Simulation summary

EV93 predicts that the (010) surface of AgCdInS3 in Cm (8.1 Å film) has an ionisation energy of 5.43 eV.
optB88-vdW predicts that the V_O^0 defect in a sheet of CaO4Cl2 (28-atom simulation cell) (remark: doubtful) has an ionisation energy of 4.98 eV.
rev-vdW-DF2 predicts that an atomically thin sheet of Bi4Sb2S2Te7 (remark: doubtful) has an ionisation energy of 5.60 eV.
r2SCAN+D3(BJ) predicts that Ca2ZnO3(110) in Cmc21 (11.2 Å thick film) (remark: doubtful: the cells may differ in a second way, such as a distortion that only some of them made, so their differences needn't come from the stated change) has an ionisation energy of 3.59 eV.
r²SCAN gives the (100) surface of Ba2HgAsBi in Cmc21 (7.2 Å film) an ionisation energy of 3.57 eV.
HISS+SOC gives BiAlTe3(001) in P21/m (21.4 Å thick film) an ionisation energy of 4.54 eV.
r2SCAN+rVV10+SOC gives an atomically thin sheet of La2PbI2 in R-3m (1L) an ionisation energy of 4.24 eV.
PBEsol gives β-silver gallium oxide(100) (10.9 Å thick film) an ionisation energy of 5.62 eV.
r2SCAN+D3(BJ) gives the (100) surface of Ca2MgS3 in Immm (11.6 Å film) an ionisation energy of 4.74 eV.
AM05 predicts that MgHg4Te5(010) in R3m (4.6 Å thick film) has an ionisation energy of 5.23 eV.
TASK predicts that NaGaAs(001) in C2/m (14.2 Å thick film) has an ionisation energy of 2.40 eV.
HSE06+D3 gives an atomically thin sheet of Bi2SSeI2 in Pm (1L) (remark: doubtful) an ionisation energy of 6.60 eV.
rVV10 predicts that an atomically thin sheet of chromium disulfide (CrS2) in R3m (N = 2 layers) has an ionisation energy of 5.74 eV.
HISS predicts that an atomically thin sheet of ZrS2Br2 in C2/m (N = 3 layers) has an ionisation energy of 7.11 eV.
r²SCAN predicts that Al5PAsSb3(010) in Imm2 (8.4 Å thick film) has an ionisation energy of 5.05 eV.
vdW-DF3-opt1 gives the (001) surface of TlZnCl3 in C2/m (14.6 Å film) (remark: doubtful: the cell may not be fully relaxed) an ionisation energy of 7.23 eV.
PBEsol predicts that SnGe4S3Te2(11-20) in R3m (4.0 Å thick film) has an ionisation energy of 4.92 eV.
r2SCAN+SOC predicts that Si2CSn(100) in Fmm2 (12.8 Å thick film) has an ionisation energy of 4.90 eV.
r²SCAN predicts that a (001) film of BaMgS2 (about 9 Å thick (on the ordered crystal's own axes), with Ca for the outermost Ba) has an ionisation energy of 5.22 eV.
LDA predicts that ScMoO4F(110) in C2/m (10.5 Å thick film) has an ionisation energy of 8.92 eV.
r²SCAN gives an atomically thin sheet of ZnPSeS2 an ionisation energy of 6.13 eV.
HISS predicts that ThIrBi(110) in F-43m (9.6 Å thick film) has an ionisation energy of 3.78 eV.
optB88-vdW predicts that the (11-20) surface of TlCdCrCl6 in P312 (9.7 Å film) has an ionisation energy of 6.64 eV.
PBEsol predicts that MgCd2Zn2S5(010) in Cm (7.9 Å thick film) has an ionisation energy of 6.14 eV.